* W (space group Im-3m), kink in the step along [1-11] on the (110) surface, unreconstructed, from the vicinal (13 11 -4) surface with kinks 9.1 Å apart and terraces 9.3 Å wide: PBEsol reduction in kink energy due to relaxation 230 meV, number of extra broken bonds per kink relative to the straight step (3.28 Å cutoff) 1.33